Computed values

Compound	Space group	Case	Theory	Remark	Result
AlScY₂O₆	P2₁/c, No. 14	n-type carriers	r²SCAN with spin–orbit coupling	-	max. power factor/τ (T = 300 K) 5.0 ×10¹⁰ W/(m K² s); max. power factor/τ (T = 600 K) 11 ×10¹⁰ W/(m K² s); max. power factor/τ (T = 900 K) 15 ×10¹⁰ W/(m K² s)
ZnCd₄O₅	I4, No. 79	n-type carriers	r²SCAN with spin–orbit coupling	The undoped crystal's own electrons and holes change the coefficient by 10 μV/K or more up to 10¹⁸ per cm³ at 300 K, up to 10¹⁹ at 600 K and up to 10¹⁹ at 900 K, and the second set's often at heavier doping and lower temperature too. Those values hang on the gap, and on giving electrons and holes the same relaxation time. r2SCAN usually makes a gap too narrow. HSE06 gives these bands a gap of 1.05 eV	maximum S²σ/τ at 600 K for abs(S) ≥ 100 μV/K 4.0 ×10¹⁰ W/(m K² s)